DFT results

We ran GGA-PBE on a (1 1 0) slab of BN (space group F-43m) (6.4 Å slab) and found that its VBM depth below vacuum is 6.52 eV. When a (0 0 1) slab of Ga₃Os (space group P4₂/mnm) (13.5 Å slab) is calculated with vdW-DF2, the work function Φ is 4.65 eV. We ran WC on Sr2SnTiO6 (space group Fm-3m) (remark: doubtful) and found that its hole effective mass (harmonic mean over directions) is 1.117 m_0. We ran HSE on a (1 1 0) slab of ordered Ge₀.₅Si₀.₅O₂ (space group I4₁md) (8.6 Å slab) and found that its VBM depth below vacuum is 9.81 eV. We ran GGA-PBE on AlCoMnSi (space group F-43m) and found that its average v_F is 3.163 10⁵ m/s, its shear modulus (VRH average) is 118.0 GPa, its Hill-averaged Young's modulus is 298.4 GPa, its elastic stiffness constant C11 is 351.1 GPa, its elastic stiffness constant C12 is 141.7 GPa and its elastic stiffness constant C44 is 127.7 GPa. When Al₃ZnC₃ (space group R3m) is calculated with GGA-PBEsol (remark: doubtful), the DOS within ~0.4 eV of E_F is 0.385 states/eV per atom. When the (11-20) surface of Li2FCl (space group P3m1) (14.2 Å film) is calculated with GGA-PBE, the VBM depth below vacuum is 7.36 eV. We ran optB86b-vdW on ordered SnSi₀.₅Ge₁.₅N₄ (space group Pm) (remark: doubtful: it includes the strain energy of another functional's geometry) and found that its E_f is -0.09 eV atom⁻¹. We ran r²SCAN on TiCrTa2O8 (space group Imm2) and found that its highest spin magnetic moment among all atomic sites is 2.486 μB and its mixing energy relative to CrTaO₄ and TiTaO₄ in the I41md structure is -5.632 meV/atom. When the La(Zr) defect in SnZrHfS₆ (space group P3m1) (site fraction 1/4) is calculated with PBE+D3(BJ), the lattice parameter a is 3.691 Å, the lattice constant c is 16.96 Å, the avg. dopant–NN distance (6 neighbors) is 2.764 Å and the relative change in volume per atom is 1.234 %. When H₁₆As₃PF₄ (space group Cm) is calculated with r²SCAN+D3(BJ)-ATM (remark: doubtful: it includes the strain energy of another functional's geometry), the mixing energy relative to H₄PF and H₄AsF in the P63mc structure is 0.129 meV/atom. When Mg2Zn2SnSiO8 (space group Imm2) is calculated with GGA-PBEsol, the E_f is -2.13 eV atom⁻¹. When Ga substituting for Si (8-fold site) in YbScSi2 (space group Amm2) (under +0.75% of biaxial strain in the (100) plane (on the ordered crystal's own axes), 6.25% Ga) is calculated with GGA-PBE, the DOS within ~0.4 eV of E_F is 0.585 states/eV per atom. When MgSn3O4 (space group Pmm2) is calculated with PBE+D2, the electron band mass is 0.41 m_0. When the neutral V(Hg) defect (next to 1 S and 3 Se) in ordered HgS₀.₅Se₀.₅ (space group P3m1) (36-atom supercell, elemental reference states) is calculated with WC (remark: doubtful: it includes the strain energy of another functional's geometry), the ΔE_f is 2.75 eV. When a (11-20) slab of Cd₂CaAs₂ (space group P-3m1) (4.5 Å slab) is calculated with GGA-PBE, the mean nearest-neighbor separation is 2.744 Å, the film thickness measured between the outermost atomic centers is 2.550 Å and the minimum nearest-neighbour distance is 2.691 Å.